[r2SCAN meta-GGA] (2 0 -1) InCrO4F surface (C2/m), O termination above F: filled surface-state level above Ev = 0.16 eV, mean in-plane tensile surface stress = 0.1 N/m
[r2SCAN meta-GGA] (1 0 1) AgZn2AlSe4 surface (I-42m), half a plane of Ag termination above Se: filled surface-state level above Ev = 0.11 eV, mean in-plane tensile surface stress = -0.1 N/m
[r2SCAN meta-GGA] (1 0 0) La3SbO3 surface (C2/m), O termination above La2Sb: filled surface-state level above Ev = 0.33 eV, mean in-plane tensile surface stress = 0.9 N/m
[r2SCAN+rVV10] (10-10) γ-In2Se3 surface (P6_1), Se termination above half a plane of Se, 2 In, half a plane of Se and Se: filled surface-state level above Ev = 0.25 eV, energy of the lowest unoccupied surface state below the CBM = 0.12 eV, mean in-plane tensile surface stress = 0.2 N/m
[r2SCAN meta-GGA] Na3GaF6 (P21/c), (010) surface, ending in F over F: filled surface-state level above Ev = 0.78 eV, mean in-plane tensile surface stress = -0.1 N/m
[r2SCAN+U] (10-14) alpha-NaFeO2 surface (R-3m), O termination above NaFe: filled surface-state level above Ev = 0.54 eV, mean in-plane tensile surface stress = 2.0 N/m
[r2SCAN meta-GGA] (0 1 1) Gd2W4O15 surface (P2_1/c), O termination above 2 O: filled surface-state level above Ev = 0.58 eV, energy of the lowest unoccupied surface state below the CBM = 0.16 eV, mean in-plane tensile surface stress = 0.1 N/m
[r2SCAN+U] (0 0 1) CaCrP2O7 surface (P-1), CaO termination above O: filled surface-state level above Ev = 0.30 eV, mean in-plane tensile surface stress = 0.6 N/m
[r2SCAN meta-GGA] MgAlO(PO4) (P2_1/c), (1 1 0) slab, O termination above O, O and P: filled surface-state level above Ev = 2.23 eV, energy of the lowest unoccupied surface state below the CBM = 0.49 eV, mean in-plane tensile surface stress = 1.3 N/m
[r2SCAN meta-GGA] Sm3OsO7 (Cmcm), (101) surface, ending in half a plane of O over O and O (remark: 4f levels left out): filled surface-state level above Ev = 0.70 eV, energy of the lowest unoccupied surface state below the CBM = 0.19 eV, mean in-plane tensile surface stress = 1.3 N/m
[r2SCAN meta-GGA] SrTa4O11 (P6322), (11-20) surface, ending in 2 O over half a plane of O, 2 Ta, TaO2 and 2 O: filled surface-state level above Ev = 0.93 eV, mean in-plane tensile surface stress = 3.9 N/m
[r2SCAN meta-GGA] (1 0 0) Cu2SiO3 surface (Imm2), Cu2SiO3 termination above Cu2SiO3: filled surface-state level above Ev = 0.81 eV, mean in-plane tensile surface stress = 1.4 N/m
[r2SCAN+U] (0001) SrNi(SeO4)2 surface (R-3), half a plane of Sr termination above O: filled surface-state level above Ev = 0.24 eV, mean in-plane tensile surface stress = -0.5 N/m
[r2SCAN meta-GGA] (10-10) K2GeF6 surface (P-3m1), K termination above F: filled surface-state level above Ev = 0.11 eV, mean in-plane tensile surface stress = 0.2 N/m
[r2SCAN+rVV10] (0 1 0) BaYCuSe3 surface (Cmcm), Ba termination above 2 Se: filled surface-state level above Ev = 0.16 eV, mean in-plane tensile surface stress = -0.6 N/m
[r2SCAN+rVV10] (1 0 0) Cs2DyCl5 surface (Pnma), 2 Cl termination above Cs, Cl, Dy and Cs (remark: 4f levels left out): filled surface-state level above Ev = 0.27 eV, mean in-plane tensile surface stress = 0.0 N/m